Computed values

Within r2SCAN, the orthorhombic ScO(010) surface in #59 (a half-occupied layer of ScO termination above O) is found to have a work function Φ of 3.16 eV.
Within r2SCAN, the (100) surface of FeCo3 in P4/mmm (ending in 2 Co over FeCo) is found to have a work function Φ of 4.51 eV.